When the reaction SiHCl2* → SiCl2* + H* (decomposition of an adsorbed fragment; the group's H moves to a surface Ge atom that is bonded to its site, and its Si atom bonds to a surface Ge atom that is bonded to its site) at neighbouring atoms of two dimers in one row (Ge-SiHCl2 and Ge-H) on otherwise unpassivated Ge(001)-(2×1) (2.56 nm² cell) is calculated with r2SCAN+rVV10 (remark: the reference surface relaxed to a lower form), the H-Ge bond length of the newly formed bond in the product is 1.54 Å and the Si-Ge bond length of the newly formed bond in the product is 2.39 Å.